First-principles data

DD-PBE0 on HSE06 geometries gives carbon at the oxygen position neighboring a copper interstitial defect in α-quartz SiO2 (charge +1, spin 1, about C1 symmetry, nucleus: Cu with 1 C at 1.90 Å and 3 O at 2.05 to 2.11 Å, part of the defect, 1.9 Å from the atom with the most spin) (remark: transition-metal guests' couplings missed their lab check; the ground state is unsure; much of the isotropic part may be the PAW potential's error; the orbital term is left out, and may be large) a Fermi contact contribution to the ⁶³Cu hyperfine coupling of 126 MHz.